Q: What does r2SCAN give for a Bi atom occupying a Ge lattice site in magnesium orthogermanate (Imma, orthorhombic) (dopant: Bi, 12.5%)?
A: The unit cell dimension a is 5.957 Å, the unit-cell parameter b is 5.934 Å, the c-axis length is 8.395 Å, the average distance from the impurity site to the 6 nearest atoms is 2.216 Å and the relative change in mean atomic volume is 2.712 %.

Task: estimate the HSE06 result for an In atom occupying a Cd lattice site (site 2 of 4) in Cd4Zn2S3Te3 (P3m1, trigonal) (1 out of 12).
Answer: calculated largest spacing between adjacent energy levels near the Fermi level 0.399 eV and calculated HOMO-LUMO energy gap ΔEHL 0.000 eV

Q: What does PBEsol give for a neutral missing F atom (next to 2 Cu) in copper mercury fluoride CuHgF5 (P-1, triclinic) (28-atom supercell, elemental reference states)?
A: The formation energy is 1.6 eV.

Q: What does OFR2 give for Ba2Pt6GeAs (R-3m, rhombohedral)?
A: The N(E) within ~0.2 eV of EF is 0.417 states/eV per atom.

Q: What does HSE06 give for a neutral missing P atom (site 1 of 5) in Ga3Al5P5As3 (Cm, monoclinic) (32-atom supercell) (remark: doubtful)?
A: The total spin moment per cell is 0.000 Bohr magnetons and the maximum site-projected spin moment is 0.000 Bohr magnetons.

Task: estimate the MS-B86bl result for a neutral W vacancy (site 2 of 2) in NbW3Si8 (P4/mmm) (48-atom cell, from the pure elements) (remark: doubtful: it includes the strain energy of another functional's geometry).
Answer: formation energy 3.7 eV

Task: estimate the r2SCAN+D3(BJ) result for a 2D slab of GeSeTe (P3m1, trigonal) (2-layer stack).
Answer: cleaving energy 0.4 J/m^2

Task: estimate the HSE06 result for a substitutional Co dopant in hexagonal diamond elemental silicon (1 out of 36) (remark: doubtful).
Answer: total spin moment per cell 1 Bohr magnetons and maximum site-projected spin moment 1.145 Bohr magnetons

Task: estimate the r2SCAN result for the (10-10) face of Ti2GaC MAX phase (7.9 Å slab).
Answer: E_vac − EF 3.9 eV

Task: estimate the r2SCAN result for a Te atom occupying a P lattice site in Al4N3P (P3m1, trigonal) (1 out of 4).
Answer: N(E) within ~0.4 eV of EF 0.080 states/eV per atom

Q: What does r2SCAN give for a neutral Au vacancy (site 1 of 3) in LaAu6 (C2/c) (28-atom cell)?
A: The mean outward relaxation of the nearest neighbours around the defect is -0.108 Å and the maximum atomic displacement in the host lattice is 0.276 Å.

Task: estimate the SCAN+rVV10 result for YPtSi2 (P21/m).
Answer: N(E) within ~0.4 eV of EF 0.308 states/eV per atom

Task: estimate the PBEsol result for the (100) face of intermetallic MgScZr (P4/nmm, tetragonal) (8.0 Å slab).
Answer: N(E) within ~0.2 eV of EF 1.298 states/eV per atom

Task: estimate the PBEsol result for Cs2AgCuBr3Cl3 (Fmm2, orthorhombic).
Answer: ΔEf -1.1 eV/atom

Q: What does HSE06 give for a neutral missing Ga atom (site 1 of 3) in ordered In0.625Ga0.375As (Pm, monoclinic) (32-atom supercell)?
A: The calculated largest spacing between adjacent energy levels near the Fermi level is 0.391 eV and the calculated HOMO-LUMO energy gap ΔEHL is 0.000 eV.

Task: estimate the vdW-DF-C09 result for the (11-20) face of intermetallic RhCo3Ni2 (P3m1, trigonal) (7.6 Å slab).
Answer: N(E) within ~0.2 eV of EF 1.409 states/eV per atom, spin polarisation in the vicinity of the Fermi level -56.82 % and maximum site-projected spin moment 1.923 Bohr magnetons

Q: What does LDA give for a Se atom occupying a Te lattice site in TiSTe (P2/m, monoclinic) (1 out of 8)?
A: The N(E) within ~0.4 eV of EF is 0.453 states/eV per atom.

Task: estimate the PBEsol result for the (11-20) face of intermetallic MgLaPd2 (R-3m, rhombohedral) (9.0 Å slab).
Answer: calculated band gap 0.0 eV

Q: What does r2SCAN give for the (10-10) surface of Sc4RhPd2Au (R-3m) (5.3 Å film)?
A: The average distance from each atom to its closest neighbor is 2.651 Å, the film thickness (nucleus to nucleus) is 3.996 Å and the minimum nearest-neighbour distance is 2.562 Å.

Task: estimate the PET-MAD-S 1.6 (machine-learned potential) result for Mg substituting for In in InSnSb2 (R-3m) (1 in 7).
Answer: substitution energy -0.3 eV

Q: What does HSE12s+SOC give for a slab cut parallel to the (100) plane of strontium palladium silicide SrPd4Si4 (approximately 8 Å thick, indexed in the ordered unit cell, with Cu on the outermost Pd sites)?
A: The N(E) within ~0.2 eV of EF is 0.227 states/eV per atom.

Task: estimate the HSE06 result for the hafnium vanadium carbide Hf2V2C3 (C2/m, monoclinic).
Answer: calculated band gap 0.0 eV

Q: What does AK13 give for a Cd atom occupying a Cu lattice site in strontium copper oxide SrCu2O2 (I41/amd, tetragonal) (dopant: Cd, 12.5%)?
A: The calculated HOMO-LUMO energy gap ΔEHL is 0.000 eV.

Task: estimate the PBEsol+D3(BJ) result for CaZn2Bi2 (P-3m1).
Answer: N(E) within ~0.2 eV of EF 0.067 states/eV per atom

Task: estimate the SevenNet-l3i5 (machine-learned potential) result for the titanium vanadium nitride TiV3N4 (Pm-3m, cubic).
Answer: modulus of rigidity (Hill average) 55.90 GPa, Young's modulus (Voigt–Reuss–Hill average) 157.0 GPa, largest normal-mode wavenumber at the simulation cell's Brillouin-zone center 452.2 cm⁻¹, Poisson's ratio (Voigt–Reuss–Hill average) 0.404, polycrystalline longitudinal sound velocity 7.670 km s⁻¹ and transverse wave speed cT in a polycrystalline solid 3.075 km s⁻¹

Task: estimate the r2SCAN result for a neutral Mo vacancy (site 3 of 3) in Nb6Mo5Al (C2/m) (24-atom cell, from the pure elements).
Answer: formation energy 2.8 eV

Q: What does PBEsol give for intermetallic RuPdZnGa (F-43m, cubic)?
A: The elastic tensor component C44 is 106.5 GPa, the Poisson's ratio (Voigt–Reuss–Hill average) is 0.308, the polycrystalline longitudinal sound velocity is 5.464 km s⁻¹, the transverse wave speed cT in a polycrystalline solid is 2.877 km s⁻¹ and the Debye temperature from elastic constants is 402.4 K.

Q: What does PET-OMAD-S (machine-learned potential) give for the (110) face of scandium monotelluride (P4/nmm, tetragonal) (14.1 Å slab)?
A: The specific surface energy is 0.4 J/m^2.

Task: estimate the LDA result for the (110) face of half-Heusler ZrRuSb (11.1 Å slab).
Answer: N(E) within ~0.2 eV of EF 0.982 states/eV per atom

Q: What does SevenNet-l3i5 (machine-learned potential) give for dittmarite-type KH2NiPO5?
A: The V/N is 11 Å^3/atom.

Q: What does HSE06 give for the (110) face of platinum zinc silicide Pt2ZnSi2 (C2/m, monoclinic) (4.1 Å slab)?
A: The N(E) within ~0.2 eV of EF is 0.383 states/eV per atom.

Q: What does SG4 give for a Mg atom occupying a Li lattice site in lithium calcium silicide LiCaSi2 (Pnma, orthorhombic) (dopant: Mg, 25%)?
A: The N(E) within ~0.4 eV of EF is 0.258 states/eV per atom.